Crystal, Case, Functional, Longest molybdenum-nitrogen bond length in the adsorbate [Å], Longest carbon-nitrogen bond length in the adsorbate [Å], Intra-adsorbate C–H bond length [Å]
Mo(N(CH3)2)4 adsorbed on Mo(110) precovered with 9.1 CO per nm², 1.75 nm² cell, rev-vdW-DF2, 1.99, 1.47, 1.15